a-Si:H with 10 at.% H (H12Si108 model), one NH3 molecule, lowest-energy solute site in one amorphous cell, centred 2.73 Å from the nearest atom of the solute-free host, minimum solute–host separation r(H–H) = 1.85 Å; rev-vdW-DF2 on r2SCAN+rVV10 geometries (remark: not checked against measurements; a learned potential made the glass; bonds of the glass change); energy of solution from the gas phase (negative if energetically favourable): -1.18 eV
one excess Al atom in hydrogenated a-SiCN at 39 at.% H, charge state 0, ground-state site in each structural model, averaged over models; r2SCAN+rVV10 on r2SCAN geometries (remark: not checked against measurements; the glass is a bond-switching model; charge or spin leaves the guest in some cells); incorporation energy with respect to bulk Al: 0.66 eV; dissolution energy with respect to a free Al atom: -3.08 eV
interstitial Rh in amorphous Si3N4, charge state -1, E_F at midgap, averaged over the lowest-energy site of each cell; HSE06 on r2SCAN geometries (remark: not checked against measurements; a learned potential made the glass; the guest binds to a flaw of the glass in some cells); dissolution energy with respect to a free Rh atom: -3.23 eV
NiAl (Pm-3m), Zr_Ni center, chemical-potential range limited by precipitation of the pure elements or by vacancies forming spontaneously, without other compounds as competing phases; RPBE on r2SCAN geometries (remark: not checked against measurements); dissolution energy of Zr from bulk Zr (Ni-rich): 2.64 eV; dissolution energy of Zr from bulk Zr (Al-rich): 1.60 eV
NbAl3 (I4/mmm), oxygen trapped by the aluminum vacancy, minimum-energy V_Al site, O neighbors: 4 Al + 1 Nb, incl. E_f(V_Al), μ_O from H2O consumed and H2 formed, μ_Al from elemental Al; PBEsol on rescaled r2SCAN geometries (remark: not checked against measurements); E_sol (no ZPE): 2.72 eV; solution energy including r2SCAN zero-point energy: 2.50 eV
interstitial Li in amorphous Y2Si2O7, charge state +1, E_F at midgap, averaged over the lowest-energy site of each cell; HSE06 on r2SCAN geometries (remark: not checked against measurements; a learned potential made the glass; the glass settled further in some cells); dissolution energy with respect to a free Li atom: -3.95 eV
Ni3Si (Pm-3m), interstitial F, most stable site, F next to 1 Si and 3 Ni, F taken from F2 gas; r2SCAN meta-GGA (remark: not checked against measurements); E_sol (no ZPE): 1.72 eV; solution energy E_sol including zero-point energy: 1.77 eV
W (Im-3m), bound vacancy–sulfur pair, S coordinated by 9 W, vacancy formation energy included, S referenced to gas-phase S2; PBEsol on rescaled r2SCAN geometries (remark: not checked against measurements); E_sol (no ZPE): 1.24 eV; solution energy including r2SCAN zero-point energy: 1.25 eV